Within r²SCAN, KNaHF (R3m) is found to have a V/N of 16.4 Å3/atom.